Calculated properties

r2SCAN+rVV10 predicts that an N atom (bonded to 3 H, and to Pt of the surface) of intact adsorbed NH3 on uncovered (111) face of platinum (θ = 0.94 nm⁻²) has a bond length d(N-H) of 1.02 Å, a N–Pt bond length to the surface of 2.10 Å and a height z (z = 0 at the top heavy atom of the adsorbate-free surface) of 2.2 Å.